Calculated properties

## Tm2Cr2O7 (space group I4_1/a)
r²SCAN+U results
shear modulus: 104 GPa
Young's modulus: 270 GPa

## NbMoSn2 (space group I4/mmm)
DFT-r2SCAN results
net magnetic moment: 0.00 μB per atom

## Mn4Si (space group Pm-3m)
DFT-r2SCAN results
computed band gap: 0.00 eV

## ZnMnO2 (space group P3m1)
DFT-r2SCAN results
density: 5.11 g/cm³
energy above competing phases: 21 meV/atom
cohesive energy: 4.35 eV/atom

## Ga4SnSb2Se (space group I-42m)
r²SCAN+rVV10 results
formation energy: -0.23 eV per atom

## Cu2RuO3 (space group P-1)
DFT-r2SCAN results
largest atomic moment: 0.51 μB
size of the spin polarisation at Fermi level: 0.00 %

## KrF2 (space group P2_1/c)
r²SCAN+rVV10 results
formation energy: -0.14 eV per atom
measured: KrF2 (solid): formation enthalpy 20 kJ/mol (298 K)

## Zn2Al2O5 (space group P-4m2)
DFT-r2SCAN results
density: 4.81 g/cm³
energy above competing phases: 86 meV/atom
cohesive energy: 5.23 eV/atom

## Cu2InGaS4 (space group I-4)
DFT-r2SCAN results
shear modulus: 32 GPa
Young's modulus: 85 GPa

## MnCoB (space group Pmma)
DFT-r2SCAN results
density: 7.45 g/cm³
energy above competing phases: -54 meV/atom
cohesive energy: 5.09 eV/atom
states at Fermi level: 0.34 per eV per atom

## Ba3Ir2O9 (space group R-3c)
DFT-r2SCAN results
largest atomic moment: 0.95 μB
magnetisation: 0.00 T
lead of parallel spins over the best other order: -80 meV per magnetic atom

## CuCrVSe4 (space group Imma)
r²SCAN+rVV10 results
computed band gap: 0.00 eV

## Ti2Fe2GaC3 (space group P6_3/mmc)
DFT-PBEsol results
volume: 10.1 Å³ per atom

## TaVGe2 (space group P2_1)
DFT-r2SCAN results
remark: the magnetic order is undecided
net magnetic moment: 0.00 μB per atom

## ZrOs8B (space group P-31m)
DFT-r2SCAN results
volume: 14.0 Å³ per atom

## Ba2SrAl2N4 (space group Pnna)
DFT-r2SCAN results
density: 5.12 g/cm³
energy above competing phases: 13 meV/atom
cohesive energy: 4.72 eV/atom